- the transition state of the gas-phase protolysis Ru(CH3)Cp(CO)2 + CH3OH → Ru(CH3O)Cp(CO)2 + CH4, singlet path: ωB97X-D3(BJ) Ru-C distance (breaking bond) 2.35 Å, Ru-C Mayer bond order (breaking bond) 0.49, H-O distance (breaking bond) 1.37 Å, H-O Mayer bond order (breaking bond) 0.27, Ru-O distance (forming bond) 2.17 Å, Ru-O Mayer bond order (forming bond) 0.39
- hydroxylated hexagonal La2O3(0001), with 10.0 OH per nm², S atom (in C2H5S; bonded to C, and to 2 La of the surface; accepting an H bond from O) of the adsorbed product of the step OH* + EtSH → SEt* + H2O, coverage 0.83 per nm²: HSE06 ΔSCF on r2SCAN+rVV10 geometries (remark: its lab check passed, but had no case like this; one of several forms of this termination; the surface is metastable, as it has a lower form; the product may have lower forms; a little less sure, as it converged slowly) core-level S 2p3/2 binding energy (from the vacuum level of the adsorbate-free surface, calibrated to one measured line) 165.05 eV
- gallium-doped Hf0.5Zr0.5O2 in the polar Pca2_1 phase, Ga on 6.25% of cation sites with compensating V_O on 1.56% of O sites, (111) film at 0% biaxial strain, one quasi-random Hf15Zr15Ga2O63 cell, uniform polarization reversal with the polar and spacer layers swapping roles: r2SCAN+rVV10 volume per cation site (at the transition state) 33.54 Å³, calculated band gap (at the transition state) 4.2 eV
- SiO2 on (001) silicon under 1.5% in-plane biaxial compression, Si atom (bonded to 4 Si at 2.33 to 2.34 Å; 8.9 Å into the Si from the interface) in a stack: r2SCAN ΔSCF on HSE06 geometries (remark: atoms' shifts narrowly missed their lab check; one small model of the interface; the frozen core made Si's shifts 12% too large in test molecules) core-level Si 2p binding-energy shift (relative to the mean line inside the Si) 0.00 eV
- reaction Ti(N(CH3)2)(NH3)* → Ti(N(CH3)2)(NH2)* + H* on N/Ti-terminated TiN(100): rev-vdW-DF2 (remark: this method puts whole depositions too far uphill) reaction energy (each species adsorbed separately) -0.77 eV
- the reaction CHCHCHCH* → CHCHCHC* + H* on Ru(0001): RPBE//rev-vdW-DF2 (remark: not checked against measurements) reaction energy (each species adsorbed separately) -0.34 eV
- amorphous organosilica (SiCOH) with a quarter of its siloxane linkages replaced by Si-CH2-Si (represented by Si32C16O48H32), reaction Si-O + NH3 → Si-NH2 + H-O of one molecule with one Si-O bond, at one 1.62 Å bond picked as typical, with the attacked Si bonded to 4 O, and the leaving O to 2 Si at an angle of 136° to the bond: PBE0-D3(BJ) on r2SCAN+rVV10 geometries (remark: barely checked against measurements; the glass is a bond-switching model; probably about 0.2 eV too low, to judge by coupled cluster on molecules) transition-state energy (relative to the free gas and the empty glass) 2.09 eV, activation barrier (from the molecule's lowest state beside the bond) 2.24 eV
- an isolated pair of neutral In and Bi atoms, lowest electronic state found, spin-unrestricted: scalar-relativistic Hartree-Fock (remark: unlike r2SCAN's) net number of unpaired spins (0.45 Å apart) 2, net number of unpaired spins (0.5 Å apart) 2, net number of unpaired spins (0.6 Å apart) 6, net number of unpaired spins (2 Å apart) 2
- Ar–Mo pair (neutral atoms, isolated), lowest electronic state found, relative to the separate atoms: scalar-relativistic Hartree-Fock (remark: not checked against measurements) interaction energy (2 Å apart) 4.090 eV, interaction energy (2.2 Å apart) 2.192 eV, interaction energy (2.4 Å apart) 1.248 eV, interaction energy (2.6 Å apart) 0.755 eV, interaction energy (2.8 Å apart) 0.480 eV, interaction energy (3 Å apart) 0.314 eV
- cubic Cu (space group Fm-3m), free-standing 1.02 nm diameter [110] nanowire, 18 atoms per repeat: r²SCAN (remark: this method missed its lab check on elements' work functions) work function 4.42 eV
- hexagonal ZrB2 (space group P6/mmm), Ni interstitial migration: optB86b-vdW on r2SCAN geometries (remark: not checked against measurements) migration barrier (within the (001) plane) 1.67 eV, migration barrier (in all three dimensions) 1.94 eV, energy of the true interstitial above the lowest form, where it takes a host atom's site 1.39 eV, migration barrier as a true interstitial, never resting on a host atom's site 0.28 eV
- clean Ir(111), N atom (bonded to 2 C and Hf; one of 2 alike) of intact adsorbed Hf(NMe2)4, coverage 0.98 per nm²: PBEsol ΔSCF on r2SCAN+rVV10 geometries (remark: its lab check passed, but had no case like this) core-level N 1s binding energy (from the Fermi level, calibrated to one measured line) 397.59 eV
- bare Ru(0001) against amorphous Si3N4 having 4.3 NH2 and 4.3 NH sites per nm², initial uptake of bis(ethylcyclopentadienyl)ruthenium after the inhibitor hexafluoroacetylacetone (enol) (100 Pa; a full layer wherever it stays), precursor at 10 Pa: transition-state theory on optB88-vdW//r2SCAN+rVV10 (no better than guessing on published processes) (remark: r2SCAN+rVV10 missed its lab check on sticking probabilities; first steps on ideal surfaces, not a film's selectivity; one patch of a glass that a learned potential made; the slab has a lower form; this approach missed its lab check on selectivity; uptake on Ru(0001) is rough) log10 of the uptake rate on Ru(0001) over that on Si3N4 (150 °C) 32.8, log10 of the uptake rate on Ru(0001) over that on Si3N4 (250 °C) 25.5, log10 of the uptake rate on Ru(0001) over that on Si3N4 (350 °C) 20.6
- cubic Rh (space group Fm-3m), free-standing 1.76 nm thick (111) film, 8 atomic layers, with 8 N atoms/nm² adsorbed in an ordered layer on the top face, 300 K, current along [10-1]: PBEsol on rescaled r2SCAN geometries (remark: not checked against measurements; functionals differ widely on its moments; for the clean film: the relaxation wasn't fully converged) ratio to the clean film's ballistic conductance (along the same crystal direction) 0.862
- gas-phase dissociation SnCp(OH)⁻ (rearranged) → Sn(OH)⁻ + Cp: ωB97M-V//ωB97X-D3(BJ) (remark: not checked against measurements) dissociation energy at 0 K 2.36 eV
- wurtzite GaN containing 16.7 at.% yttrium relative to total cations, stress-free, one quasi-random Ga40Y8N48 cell: HSE06 (remark: not checked against measurements) static permittivity perpendicular to c (at fixed strain) 10.26, static permittivity along c (at fixed strain) 12.24
- TaN (space group Fm-3m), in shear on (110) along [1-10], other stresses relaxed: RPBE (remark: in r2SCAN the structure is unstable, or nearly so, even before it's strained) true shear stress (at 1.4% shear strain) 3.86 GPa, true shear stress (at 3.5% shear strain) 8.87 GPa, true shear stress (at 7% shear strain) 14.4 GPa, true shear stress (at 10.5% shear strain) 17.7 GPa, true shear stress (at 12.2% shear strain) 18.5 GPa, true shear stress (at 14% shear strain) 18.7 GPa
- orthorhombic YRhGe (space group Pnma), r2SCAN structure, axes b < a < c: PBEsol ballistic conductance per area (across the (001) plane) 0.280 ×10¹⁵ S/m², ballistic conductance per area (across the (100) plane) 0.296 ×10¹⁵ S/m², ballistic conductance per area (across the (010) plane) 0.391 ×10¹⁵ S/m², ballistic conductance per area (across the (110) plane) 0.371 ×10¹⁵ S/m², ballistic conductance per area (across the (101) plane) 0.304 ×10¹⁵ S/m², ballistic conductance per area (across the (011) plane) 0.389 ×10¹⁵ S/m²
- cobalt-doped ZrO2 in the polar Pca2_1 phase, Co on 6.25% of cation sites with compensating V_O on 3.12% of O sites, stress-free, one quasi-random Zr30Co2O62 cell: r2SCAN+rVV10 volume per cation site 33.87 Å³, mean polar displacement of the anions from their fluorite sites 0.259 Å, net spin moment of the cell (from a start with parallel spins) 6 μB
- B–Te pair (neutral atoms, isolated), lowest electronic state found, relative to the separate atoms: scalar-relativistic Hartree-Fock (remark: not checked against measurements) interaction energy (0.15 Å apart) 8604.4 eV, interaction energy (0.2 Å apart) 5059.1 eV, interaction energy (0.25 Å apart) 3172.6 eV, interaction energy (0.3 Å apart) 2090.9 eV, interaction energy (0.35 Å apart) 1447.9 eV, interaction energy (0.4 Å apart) 1046.0 eV
- single Ru atom on unsupported 1H-phase WSe2 monolayer with a W vacancy and three of the Se atoms bonded to it also missing, cut from the upper face, where it lands from above, in a periodic sheet of 77 atoms: HSE06+rVV10 on r2SCAN+rVV10 geometries highest filled level relative to the vacuum (on the atom's side) -5.46 eV, lowest empty level relative to the vacuum (on the atom's side) -4.61 eV
- pseudomorphic V on Os(0001), 1 monolayer: r2SCAN+rVV10 work function 4.54 eV, shortest distance from the first layer to substrate Os 2.60 Å, Bader charge per atom of the first layer 0.46 e, magnitude of the top layer's Hirshfeld spin moment per atom 1.87 μB, top layer's d-band centre relative to the Fermi level 0.49 eV
- cubic diamond (C), As_C, net spin 0 μB at charge +1 and 1 μB at charge 0: DD-r2SCAN (remark: such values missed their lab check) emission width at 0 K (electron capture at charge +1) 0.12 eV, emission width at 0 K (hole capture at charge 0) 0.27 eV
- Cl-terminated Si(100)-(2×1), one Cl per dimer atom, after substituting F for 1.7 Cl per nm², removal of one surface atom as SiF(g), 1.18 nm² cell: HSE06//r2SCAN+rVV10 (remark: not checked against measurements; an upper bound) removal energy (at the easiest site found, with any ligands taken from the surface) 6.02 eV
- gaseous MoHF2⁺, triplet, cation of: difluorohydridomolybdenum: ωB97X-D3(BJ) harmonic wavenumber (mode 1 of 6 in ascending order) 78 cm-1, harmonic wavenumber (mode 2 of 6 in ascending order) 194 cm-1, harmonic wavenumber (mode 3 of 6 in ascending order) 636 cm-1, harmonic wavenumber (mode 4 of 6 in ascending order) 801 cm-1, harmonic wavenumber (mode 5 of 6 in ascending order) 838 cm-1, harmonic wavenumber (mode 6 of 6 in ascending order) 2066 cm-1
- an isolated pair of neutral C and Zr atoms, lowest electronic state found, relative to the separate atoms: scalar-relativistic Hartree-Fock (remark: not checked against measurements) interaction energy (0.125 Å apart) 11125.4 eV, interaction energy (0.15 Å apart) 8029.0 eV, interaction energy (0.2 Å apart) 4688.6 eV, interaction energy (0.25 Å apart) 3046.4 eV, interaction energy (0.3 Å apart) 2040.5 eV, interaction energy (0.35 Å apart) 1398.3 eV
- solid phase of C18H40Cl2N2Si4, molecular crystal, space group P21/c, 2 formula units per primitive cell: rev-vdW-DF2 density 1.185 g/cm³, lattice constant along the unique axis 9.579 Å
- Li adatom on monolayer 1H-MoS2 (free-standing, one S vacancy in the upper face) under 4% biaxial tension, where it lands from below: r2SCAN+rVV10 (remark: this method missed its lab check) height above the sheet's mid-plane -2.95 Å
- intermediate in the aqueous cleavage of the Si-O bond of Si(CH=CH2)(OH)2-OSiH3 (a cluster model of a low-k film or a silane's monolayer) by OH⁻, 3 further explicit waters, etchant at 1 mol/L, associative path; at this point: adduct: B3LYP-D4/C-PCM Si-O distance (bond to the leaving group) 1.774 Å
- surface reaction RhH(PF3)3(a) → RhH(PF3)2(a) + PF3(a) on Si-terminated MnP-structured RhSi(011) (axes b < a < c): RPBE//rev-vdW-DF2 (remark: this method puts whole depositions too far uphill) reaction energy (each species adsorbed separately) -0.67 eV
- gas-phase oxidative addition Ir(EtCp) + HCl → IrH(EtCp)Cl: ωB97M-V//ωB97X-D3(BJ) (remark: this method missed its lab check on transition metals' reaction enthalpies; strong spin-orbit coupling is left out) reaction enthalpy at 298 K -344.0 kJ/mol, Gibbs energy of reaction at 100 °C and 1 bar -282.3 kJ/mol, Gibbs energy of reaction at 200 °C and 1 bar -265.3 kJ/mol, Gibbs energy of reaction at 300 °C and 1 bar -248.3 kJ/mol, Gibbs energy of reaction at 400 °C and 1 bar -231.3 kJ/mol
- gas-phase dissociation SiMe3(OMe) → SiMe2(OMe) + CH3: ωB97M-V//ωB97X-D3(BJ) (remark: not checked against measurements) bond dissociation energy at 0 K 4.06 eV